DFT results

[r2SCAN meta-GGA] SrCoZn3 (No. 221): log moment slope with log volume = 2.60, hydrostatic bulk modulus = 64.5 GPa
[r2SCAN meta-GGA] VFeRuGe (No. 216): log moment slope with log volume = 2.10, hydrostatic bulk modulus = 209 GPa
[r2SCAN meta-GGA] ZrCo2Ni4 (No. 139): log moment slope with log volume = 0.87, hydrostatic bulk modulus = 193 GPa
[r2SCAN meta-GGA] MnRh2Zn (Fm-3m): log moment slope with log volume = 0.62, hydrostatic bulk modulus = 187 GPa
[r2SCAN meta-GGA] Eu4Ir (No. 141): log moment slope with log volume = -0.04, hydrostatic bulk modulus = 25.6 GPa
[r2SCAN meta-GGA] Sc6MnAl2 (No. 189): log moment slope with log volume = 1.71, hydrostatic bulk modulus = 65.4 GPa
[r2SCAN meta-GGA] W2Fe3Si (No. 194): log moment slope with log volume = 1.29, hydrostatic bulk modulus = 237 GPa
[r2SCAN meta-GGA] RuRhPt4 (No. 123): log moment slope with log volume = 2.74, hydrostatic bulk modulus = 271 GPa
[r2SCAN meta-GGA] Mn5Ga (No. 65): log moment slope with log volume = 0.63, hydrostatic bulk modulus = 83.4 GPa
[r2SCAN meta-GGA] Co3Mn3S8 (No. 166): log moment slope with log volume = 0.46, hydrostatic bulk modulus = 91.1 GPa
[r2SCAN meta-GGA] Eu3Au (No. 62): log moment slope with log volume = -0.01, hydrostatic bulk modulus = 24.8 GPa
[r2SCAN meta-GGA] Ti3Pd2Cu (No. 65): log moment slope with log volume = 0.90, hydrostatic bulk modulus = 151 GPa
[r2SCAN meta-GGA] Ag7ZnF12 (No. 148): log moment slope with log volume = 0.07, hydrostatic bulk modulus = 22.2 GPa
[r2SCAN meta-GGA] YCo2Si (No. 63): log moment slope with log volume = 2.66, hydrostatic bulk modulus = 133 GPa
[r2SCAN meta-GGA] Ti3ZnAl2 (No. 123): log moment slope with log volume = 0.84, hydrostatic bulk modulus = 118 GPa
[r2SCAN meta-GGA] Y3ZnAl (No. 63): log moment slope with log volume = -0.33, hydrostatic bulk modulus = 57.9 GPa